Calculated properties

Crystal & Space group & System & Theory & Result & expt. \\
\hline
Au1 Cl3 Cs1 & P4̄2₁c, No. 114 & - & r2SCAN with spin-orbit coupling & valley splitting Δv of the valence band edge at the r²SCAN level 0.000 meV & - \\
Cl1 Co1 I1 & Pna2₁, No. 33 & - & r2SCAN & calculated direct band gap 1.74 eV & - \\
Al3 Na4 O14 Si3 & P1, No. 1 & - & r2SCAN & ΔHf -2.66 eV atom⁻¹ & - \\
Cu1 Mn1 Rb1 Te2 & Cmme, No. 67 & - & r2SCAN+rVV10 & mass per unit volume 5.44 g/cm³; energy relative to competing phases -7 meV/atom; cohesive energy 3.41 eV atom⁻¹ & - \\
Ge1 Ir1 Ti6 & F4₁32, No. 210 & - & r2SCAN & total magnetic moment per atom 0.00 μB per atom & - \\
Au2 Ca1 La1 Pb2 & P4̄m2, No. 115 & - & r2SCAN & calculated bandgap 0.00 eV & - \\
B6 Hf1 Ni1 V1 & Pmma, No. 51 & - & r2SCAN & total magnetic moment per atom 0.00 μB per atom & - \\
Nb1 Se2 Tl1 & P6̄m2, No. 187 & - & r2SCAN+rVV10 & ΔHf -0.82 eV atom⁻¹ & - \\
Ni1 U6 & I4/mcm, No. 140 & - & PBE & mass per unit volume 18.10 g/cm³; energy relative to competing phases 44 meV/atom; cohesive energy 6.08 eV atom⁻¹; electronic DOS g(EF) 2.64 per eV per atom & density = 17.6 g/cm³ \\
Fe4 P1 Rh1 & P3̄m1, No. 164 & - & r2SCAN & maximum atomic magnetic moment μ_max 2.96 μB; saturation magnetic polarisation Js 1.81 T; magnitude of the spin polarization at the Fermi level 13 %; FM stabilisation energy against the most favourable competing order 96 meV per magnetic atom & - \\
Sr4Fe2Ti2O11 & Cmmm & - & r2SCAN+U & total magnetic moment per atom 0.00 μB per atom & - \\
Cr2 F1 Nb1 O5 & P1, No. 1 & - & r2SCAN+rVV10 & total magnetic moment per atom 0.00 μB per atom & - \\
B1 Li2 O1 & P3̄m1, No. 164 & - & PBE & shear elastic modulus 92 GPa; Young modulus 218 GPa & - \\
Al4 Ni7 Y1 & P4/mmm, No. 123 & - & r2SCAN & total magnetic moment per atom 0.00 μB per atom & - \\
Hf4 In3 & P6/mmm, No. 191 & - & PBEsol, fully quasi-harmonic & PBEsol orientation-averaged coefficient of linear thermal expansion α at 300 K in the full quasiharmonic approximation 10.5 ppm/°C & - \\
Co1 Cs3 Fe1 O5 & Pm, No. 6 & - & PBE+U & maximum atomic magnetic moment μ_max 3.38 μB; saturation magnetic polarisation Js 0.00 T; FM stabilisation energy against the most favourable competing order -418 meV per magnetic atom & - \\
Lu2B3C3 & Pmc21 & no spin & r2SCAN & ΔHf -0.46 eV atom⁻¹ & - \\
Cd1 H4 Na2 & P2₁/m, No. 11 & - & r2SCAN & ΔHf -0.12 eV atom⁻¹ & - \\
C3 Na2 O7 & P1̄, No. 2 & - & a learned potential, which relaxed it where DFT didn't & equilibrium volume predicted by a machine-learned interatomic potential 13.63 A^3/atom; ML-potential formation energy at its own relaxed geometry -1.682 eV atom⁻¹; energy above hull after MLIP-only relaxation 37 meV/atom & - \\
Lu3Ni2CuAl3 & P-62m & - & r2SCAN & mass per unit volume 8.41 g/cm³; cohesive energy 4.68 eV atom⁻¹; electronic DOS g(EF) 0.59 per eV per atom & - \\
Cs1 Fe3 O4 & I4̄2d, No. 122 & - & r2SCAN+U & total magnetic moment per atom 0.00 μB per atom & - \\
Bi1 C6 F3 & P1̄, No. 2 & - & r2SCAN+rVV10 & mass per unit volume 4.99 g/cm³; energy relative to competing phases 36 meV/atom; cohesive energy 6.18 eV atom⁻¹; electronic DOS g(EF) 0.00 per eV per atom & - \\
MgF₂·4H₂O & P2₁/c, No. 14 & - & r2SCAN+D3 & ΔHf -1.58 eV atom⁻¹ & - \\
N1 O2 Sr1 W1 & Imma, No. 74 & - & PBE & mass per unit volume 8.23 g/cm³; cohesive energy 6.27 eV atom⁻¹; electronic DOS g(EF) 0.22 per eV per atom & - \\